Calculated properties

aqueous conversion of [Sc(SO4)(H2O)5]⁺ (pentagonal bipyramidal, singlet, ligand bound by 2 sulfuryl O) to [Sc(SO4)(H2O)6]⁺ (capped trigonal prismatic, singlet, ligand bound by 1 sulfuryl O), balanced by liquid water; ligand, in any protonation state: sulfate; r²SCAN-D4/SMD//B3LYP-D4 with no outer waters (remark: not checked against measurements); standard Gibbs energy change at 25 °C: 12.5 kJ/mol
bare (100) face of TiN, surface Ti atom (bonded to 5 N, and to 2 C of the adsorbate; 0.3 Å above the adsorbate-free surface's top heavy atom) beside intact adsorbed tricarbonyl(2,3-dimethylbutadiene)ruthenium, coverage 0.86 per nm²; r²SCAN+rVV10; shortest bond length Ti-N: 2.17 Å; longest bond length Ti-N: 2.41 Å; shortest bond length Ti-C (to the adsorbate): 2.29 Å; longest bond length Ti-C (to the adsorbate): 2.30 Å